First-principles data

DFT-r2SCAN gives Ag₃P₁₁ (No. 8) a gap slope with pressure of -33.6 meV/GPa, a calculated gap slope with log volume of 1.95 eV, a calculated least direct gap slope with log volume of 0.19 eV and a hydrostatic bulk modulus of 58.1 GPa.

DFT-r2SCAN gives VP₄ (No. 15) a net moment of 0.1 μB per atom.

r²SCAN+U predicts that AgNi(SO4)2 (P-1) has a field gradient Vzz (Ag) of 4.44 ×10²¹ V/m², a field gradient's asymmetry (Ag) of 0.98, a field gradient Vzz (Ni) of -2.42 ×10²¹ V/m², a field gradient's asymmetry (Ni) of 0.43, a quadrupole coupling size (Ni) of 9.46 MHz and a highest NQR line (Ni) of 4.87 MHz.

DFT-r2SCAN gives Ca₆CuZn₅ (No. 65) a states at the Fermi level of 0.62 per eV per atom.

DFT-r2SCAN predicts that LaRh₂GeBi (No. 129) has a field gradient Vzz (La) of -0.01 ×10²¹ V/m², a field gradient Vzz (Ge) of -6.45 ×10²¹ V/m², a field gradient's asymmetry (Ge) of 0.00, a quadrupole coupling size (Ge) of 30.6 MHz, a highest NQR line (Ge) of 5.10 MHz and a field gradient Vzz (Bi) of -5.75 ×10²¹ V/m².

DFT-r2SCAN gives Lu₃Y₁₃O₂₄ (No. 5) a bulk modulus of 152 GPa.

r²SCAN+rVV10 predicts that ZrOF₂ (No. 29) has a quadrupole coupling size (O) of 2.13 MHz and a highest NQR line (O) of 0.631 MHz.

DFT-r2SCAN gives LiAg₃F₄ (No. 31) a mean Bader basin volume (Li) of 2.9 Å³, a mean Bader basin volume (Ag) of 19.5 Å³ and a mean Bader basin volume (F) of 14.5 Å³.